{"formula": "SiAs", "case": "neutral Si vacancy (site 2 of 3) in a sheet, 36-atom cell, As-rich", "xc": "r2SCAN+D4", "formation energy E_f [eV]": 2.1}
{"formula": "trigonal GaAl3N2P2(11-20) surface", "sg": "P3m1, no. 156", "case": "3.5 Å film", "xc": "r2SCAN+rVV10", "ionization potential [eV]": 6.1}
{"formula": "trigonal Ru-Rh-Pt compound Ru5RhPt2", "sg": "P3m1, no. 156", "xc": "DFT (r2SCAN)", "average volume per atom [Å³/atom]": 14}
{"formula": "orthorhombic Mg5S3TeSe", "sg": "Imm2, no. 44", "xc": "DFT (PBEsol)", "E_f [eV/atom]": -1.3}
{"formula": "ScNiSn", "sg": "Pnma", "case": "(100) surface, 6.6 Å film", "xc": "hybrid DFT (HSE06)", "remark": "doubtful: it includes the strain energy of another functional's geometry", "surface formation energy [J m⁻²]": 1.6}
{"formula": "hexagonal Ti-Hf compound TiHf8", "sg": "P6/mmm, no. 191", "xc": "DFT (r2SCAN)", "computed band gap Eg [eV]": 0.0}
{"formula": "orthorhombic NaPdPS4", "sg": "Fmmm, no. 69", "case": "neutral native Pd interstitial (Pd(i)), 28-atom cell, from the pure elements", "xc": "DFT (LDA)", "remark": "doubtful: it includes the strain energy of another functional's geometry", "formation energy E_f [eV]": 1.0}
{"formula": "rhombohedral Ba-Sr-Ag compound Ba2SrAg(11-20) surface", "sg": "R3m, no. 160", "case": "6.8 Å film", "xc": "HISS", "computed band gap Eg [eV]": 0.0}
{"formula": "orthorhombic titanium trisulphide (TiS3)", "sg": "Cmcm, no. 63", "case": "2D slab, 3 layers", "xc": "HLE17", "ionization potential [eV]": 6.9}
{"formula": "rhombohedral chromium aluminium carbide (Cr2AlC)", "sg": "R3m, no. 160", "case": "Ti replacing Cr (Ti(Cr)) (site 2 of 2), 1 in 14", "xc": "DFT (PBEsol)", "density of states within about 0.4 eV of the Fermi energy [states/eV per atom]": 0.817}
{"formula": "tetragonal Co-Fe compound CoFe", "sg": "P4mm, no. 99", "case": "Al replacing Co (Al(Co)) (site 3 of 4), 1 in 16", "xc": "PBEsol+DMFT", "maximum long-time d-shell magnetic moment in the paramagnetic phase [μ_B]": 2.111, "highest instantaneous on-site magnetic moment of the d electrons [μ_B]": 2.494}
{"formula": "trigonal cobalt gallium germanide Co2GaGe2", "sg": "P-3m1, no. 164", "case": "neutral vacant Co site (Va(Co)), 30-atom cell", "xc": "hybrid DFT (HSE06)", "density of states within about 0.4 eV of the Fermi energy [states/eV per atom]": 0.252}